Computed values

We ran r2SCAN on GaSb (F-43m) with Si on 3.12% of the Ga sites (5.5×10²⁰ cm⁻³) (periodic array of neutral dopants, at the undoped r2SCAN+rVV10 lattice, no spin-orbit coupling) (remark: not checked against measurements) and found that its number of conduction electrons per impurity atom is 1. We ran r2SCAN on In2O3 (Ia-3) doped with iodine to 9.5×10²⁰ cm⁻³ (2.08% of the oxygen sites) (non-SOC calculation, ordered array of neutral impurities, host at its undoped r2SCAN lattice constants) (remark: not checked against measurements) and found that its number of conduction electrons per impurity atom is 1. We ran TASK on r²SCAN geometries on Zn2SnO4 (P4122) with 6.25% of the Zn sites occupied by Zr (1.5×10²¹ cm⁻³) (neutral dopant in a periodic supercell, site coordinated by 6 O, undoped r2SCAN lattice parameters, site symmetry 2, without SOC) (remark: not checked against measurements; another form is close in energy, and other methods may prefer it) and found that its number of conduction electrons per impurity atom is 2. When Zn2SnO4 (P4122) with 6.25% of the O sites occupied by Cl (3.1×10²¹ cm⁻³) (periodic array of neutral dopants, site beside 3 Zn and 1 Sn, at the undoped r2SCAN lattice, no spin-orbit coupling) is calculated with LAK on r²SCAN geometries (remark: not checked against measurements), the number of conduction electrons per impurity atom is 1. We ran r2SCAN on bulk ZnTe (F-43m) in which 3.12% of the zinc sites are occupied by aluminum (impurity density 5.6×10²⁰ cm⁻³) (periodic doping, neutral charge state, lattice vectors held at pristine r2SCAN+rVV10 values, SOC off) (remark: not checked against measurements) and found that its number of conduction electrons per impurity atom is 1. We ran LAK on r²SCAN+rVV10 geometries on Cl_Se-substituted γ-InSe (R3m) at an Cl fraction of 6.25% on the Se site, 1.1×10²¹ cm⁻³ (bulk layered crystal, charge-neutral dopants in a periodic supercell, site adjacent to 3 In (upper half of its layer in z), lattice of the undoped host from r2SCAN+rVV10, spin-orbit omitted) (remark: not checked against measurements; one dopant per cell can't show mixed charge states) and found that its number of conduction electrons per impurity atom is 1. We ran TASK on r²SCAN geometries on cubic ZnS (F-43m) with Br on 6.25% of the S sites (1.6×10²¹ cm⁻³) (periodic array of neutral dopants, at the undoped r2SCAN lattice, no spin-orbit coupling) (remark: not checked against measurements) and found that its number of conduction electrons per impurity atom is 1. We ran r²SCAN on r²SCAN+rVV10 geometries on Te-site-doped 2H-MoTe2 (P63/mmc) with an atomic ratio I/(Te + I) of 2.08% (5.4×10²⁰ cm⁻³) (bulk layered host at its undoped r2SCAN+rVV10 lattice constants, regularly spaced neutral dopants, without spin-orbit effects) (remark: not checked against measurements) and found that its number of conduction electrons per impurity atom is 1. We ran LAK on r²SCAN geometries on InN:C (P6₃mc) with [C] = 4.5×10²⁰ cm⁻³ (1.39% of In sites) (neutral-dopant supercell, cell held at the pristine r2SCAN lattice, mirror-only site symmetry, spin-orbit coupling omitted) (remark: not checked against measurements) and found that its number of conduction electrons per impurity atom is 1. When MgZnO2(Pmc21):Al_Zn 6.25%, 1.3×10²¹ cm⁻³ (neutral dopants arranged periodically in an ordered alloy, fixed undoped r2SCAN cell, without spin-orbit interaction) is calculated with HSE06 on r²SCAN geometries (remark: not checked against measurements), the number of conduction electrons per impurity atom is 1 and the computed energy gap of the pure host crystal is 3.844 eV. When Zn2SnO4 (P4122) with 6.25% of the Zn sites occupied by In (1.5×10²¹ cm⁻³) (neutral dopant in a periodic supercell, site coordinated by 6 O, undoped r2SCAN lattice parameters, site symmetry 2, without SOC) is calculated with HSE06 on r²SCAN geometries (remark: not checked against measurements; another form is close in energy, and other methods may prefer it), the number of conduction electrons per impurity atom is 1. When α-Ga2O3 (R-3c) with Nb on 1.56% of the Ga sites (6.5×10²⁰ cm⁻³) (periodic array of neutral dopants, at the undoped r2SCAN lattice, no spin-orbit coupling) is calculated with r2SCAN (remark: not checked against measurements; one dopant per cell can't show mixed charge states; dopant states pin the Fermi level, so the carrier count is an estimate), the number of conduction electrons per impurity atom is 0.23.